Calculated properties

orthorhombic Al2Ti4CO in Pmma, temperature: 300, grain: 20 by Boltzmann equation in r2SCAN (remark: without scattering by electrons; metallic, and in good metals electrons carry most of the heat; the lattice part leaves out scattering by electrons, so may be too high) → lattice thermal conductivity (κ_xx + κ_yy + κ_zz)/3 at 300 K (r2SCAN, BTE) 20.49 W/(m K), lowest directional κ_L at 300 K (r2SCAN, phonon BTE) 17.01 W/(m K), max-to-min anisotropy ratio of the phonon thermal conductivity at 300 K from r²SCAN BTE calculations 1.53, average lattice thermal conductivity at 300 K for a grain size of 20 nm (r2SCAN) 7.25 W/(m K)
triclinic MoYN2 in P-1, temperature: 300, grain: 20 by Boltzmann equation in r2SCAN → lattice thermal conductivity (κ_xx + κ_yy + κ_zz)/3 at 300 K (r2SCAN, BTE) 15.94 W/(m K), lowest directional κ_L at 300 K (r2SCAN, phonon BTE) 13.73 W/(m K), max-to-min anisotropy ratio of the phonon thermal conductivity at 300 K from r²SCAN BTE calculations 1.27, mean relative spectral width of the phonon modes at 300 K from Boltzmann transport theory at the r²SCAN level 0.63 %, fractional contribution of intermode tunnelling to κ_ph at T = 300 K from the phonon Boltzmann equation in r2SCAN 1.45 %, average lattice thermal conductivity at 300 K for a grain size of 20 nm (r2SCAN) 4.76 W/(m K)
cubic BeZn3Se4 in P-43m, temperature: 300, grain: 1 by Boltzmann equation in r2SCAN → lattice thermal conductivity (κ_xx + κ_yy + κ_zz)/3 at 300 K (r2SCAN, BTE) 15.97 W/(m K), lowest directional κ_L at 300 K (r2SCAN, phonon BTE) 15.97 W/(m K), max-to-min anisotropy ratio of the phonon thermal conductivity at 300 K from r²SCAN BTE calculations 1.00, mean relative spectral width of the phonon modes at 300 K from Boltzmann transport theory at the r²SCAN level 0.66 %, fractional contribution of intermode tunnelling to κ_ph at T = 300 K from the phonon Boltzmann equation in r2SCAN 0.94 %, direction-averaged κ_L (r2SCAN, phonon BTE, 300 K, grain size 1 nm) 0.566 W/(m K)
Mg3ZnTe4 in I-42m, temperature: 300 by Boltzmann equation in r2SCAN → lattice thermal conductivity (κ_xx + κ_yy + κ_zz)/3 at 300 K (r2SCAN, BTE) 12.06 W/(m K), lowest directional κ_L at 300 K (r2SCAN, phonon BTE) 11.90 W/(m K), max-to-min anisotropy ratio of the phonon thermal conductivity at 300 K from r²SCAN BTE calculations 1.02, mean relative spectral width of the phonon modes at 300 K from Boltzmann transport theory at the r²SCAN level 0.94 %, fractional contribution of intermode tunnelling to κ_ph at T = 300 K from the phonon Boltzmann equation in r2SCAN 0.73 %
Hg2CdSe3 in Imm2, temperature: 300, grain: 20 by Boltzmann equation in r2SCAN (remark: without scattering by electrons) → lattice thermal conductivity (κ_xx + κ_yy + κ_zz)/3 at 300 K (r2SCAN, BTE) 0.61 W/(m K), lowest directional κ_L at 300 K (r2SCAN, phonon BTE) 0.54 W/(m K), max-to-min anisotropy ratio of the phonon thermal conductivity at 300 K from r²SCAN BTE calculations 1.28, average lattice thermal conductivity at 300 K for a grain size of 20 nm (r2SCAN) 0.373 W/(m K)
orthorhombic ZrY2O5 in Pnma, temperature: 300 by Boltzmann equation in r2SCAN → lattice thermal conductivity (κ_xx + κ_yy + κ_zz)/3 at 300 K (r2SCAN, BTE) 5.58 W/(m K), lowest directional κ_L at 300 K (r2SCAN, phonon BTE) 4.32 W/(m K), max-to-min anisotropy ratio of the phonon thermal conductivity at 300 K from r²SCAN BTE calculations 1.87, mean relative phonon linewidth at 300 K (r2SCAN) 2.4 %, fractional contribution of intermode tunnelling to κ_ph at T = 300 K from the phonon Boltzmann equation in r2SCAN 10.00 %
tetragonal AlGaCu2Te4 in I-4, temperature: 300 by Boltzmann equation in r2SCAN → lattice thermal conductivity (κ_xx + κ_yy + κ_zz)/3 at 300 K (r2SCAN, BTE) 10.98 W/(m K), lowest directional κ_L at 300 K (r2SCAN, phonon BTE) 10.85 W/(m K), max-to-min anisotropy ratio of the phonon thermal conductivity at 300 K from r²SCAN BTE calculations 1.02, mean relative spectral width of the phonon modes at 300 K from Boltzmann transport theory at the r²SCAN level 1.04 %, fractional contribution of intermode tunnelling to κ_ph at T = 300 K from the phonon Boltzmann equation in r2SCAN 0.63 %
orthorhombic InZnAsSe in Pmn21, temperature: 300 by Boltzmann equation in r2SCAN → lattice thermal conductivity (κ_xx + κ_yy + κ_zz)/3 at 300 K (r2SCAN, BTE) 9.87 W/(m K), lowest directional κ_L at 300 K (r2SCAN, phonon BTE) 9.25 W/(m K), max-to-min anisotropy ratio of the phonon thermal conductivity at 300 K from r²SCAN BTE calculations 1.12, mean relative spectral width of the phonon modes at 300 K from Boltzmann transport theory at the r²SCAN level 1.23 %, fractional contribution of intermode tunnelling to κ_ph at T = 300 K from the phonon Boltzmann equation in r2SCAN 0.99 %